Calculated properties

| Compound | Space group | System | Theory | Remark | Result |
|---|---|---|---|---|---|
| hydroxylated α-cristobalite SiO2(101) with 4.9 single silanols per nm² | - | etch step (*NH)2(*O)SiF + HF(g) + H2O(g) → (*NH)(*O)SiF2···*NH2 + H2O(g) (HF adding across the Si-N back bond, with H2O as the proton's relay; NH in place of two of the site's O neighbours), 1.63 nm^2 surface supercell | ωB97M-V//r²SCAN+rVV10 | not checked against measurements; a better way to the gas may need less | E_des(product) 0.55 eV |
| amorphous Si3N4 with 4.3 NH2 and 4.3 NH per nm² | - | reaction [C2H3O2]* + Hf(MeCp)2Me(OMe) → Me* + [C2H3O2]Hf(MeCp)2(OMe) (Hf(MeCp)2Me(OMe) = methoxo(methyl)bis(methylcyclopentadienyl)hafnium) at a full inhibitor layer of acetic acid (bound by AcOH + NH2* → C2H3O2* + NH3; 4.3 per nm²), 1.16 nm² cell, gas at 10 Pa | transition-state theory on optB88-vdW//r²SCAN+rVV10 | not checked against measurements; an unconfirmed saddle; its edge-sharing tetrahedra may be unusually reactive; one patch of a glass that a learned potential made; the separated products may be too high; the slab has a lower form; with estimated vibrations | lg(r_net / s⁻¹) per site, competing pathways excluded, T = 150 °C -27.7; lg(r_net / s⁻¹) per site, competing pathways excluded, T = 250 °C -23.4; lg(r_net / s⁻¹) per site, competing pathways excluded, T = 350 °C -20.5 |
| fragmentation of an isolated Mo(NH2)3 molecule into Mo(NH2)2⁻ and NH2 upon electron attachment | - | - | CCSD(T)//ωB97X-D3(BJ) | not checked against measurements | 0 K thermochemical limit for the reaction 3.00 eV |
| C (carbon) | Fd-3m | sheared along [110] on (001), cell otherwise free to relax | r²SCAN | past the first instability in r2SCAN | volume strain ε_V under 21% applied shear strain 4.8 %; volume strain ε_V under 21.5% applied shear strain 5.1 %; volume strain ε_V under 21.9% applied shear strain 5.6 %; volume strain ε_V under 22.3% applied shear strain 5.9 % |